* the seventh transition state in the aqueous cleavage of the Si-N bond of Si(NH2)2F-NHSiH3 (a cluster model of silicon nitride) by H2SO4, 3 further explicit waters, etchant at 1 mol/L, its parts already together, associative path; at this point: Si-N breaks: ωB97M-V/SMD//B3LYP-D4 Si-N Wiberg bond order (bond to the leaving group) 0.04, intrinsic atomic orbital charge on the central Si 1.89 e, intrinsic atomic orbital charge on the leaving N -1.03 e
* first intermediate in the aqueous cleavage of the Si-N bond of SiH(OH)2-NHSiH3 (a cluster model of silicon nitride) by F⁻, 3 further explicit waters, etchant at 1 mol/L, associative path; at this point: adduct: ωB97M-V/SMD//B3LYP-D4 Si-N Wiberg bond order (bond to the leaving group) 0.72, intrinsic atomic orbital charge on the central Si 1.62 e, intrinsic atomic orbital charge on the leaving N -1.18 e, Si-F Wiberg bond order (new bond) 0.42
* SiF3–NH2 in an aqueous environment, initial state, bond at the dash not yet attacked: ωB97M-V/SMD//B3LYP-D4 Si-N Wiberg bond order (bond to the leaving group) 0.90, intrinsic atomic orbital charge on the central Si 2.10 e, intrinsic atomic orbital charge on the leaving N -1.08 e, HOMO energy -10.824 eV, LUMO energy (may be a diffuse state) 0.757 eV
* second intermediate in the aqueous cleavage of the Si-N bond of Si(NHSiH3)2(NH2)-NH2 (a cluster model of silicon nitride) by HF with H3O⁺, 3 further explicit waters, etchant at 1 mol/L, its parts already together, associative path; at this point: adduct: ωB97M-V/SMD//B3LYP-D4 Si-N Wiberg bond order (bond to the leaving group) 0.46, intrinsic atomic orbital charge on the central Si 1.78 e, intrinsic atomic orbital charge on the leaving N -0.77 e, Si-F Wiberg bond order (new bond) 0.47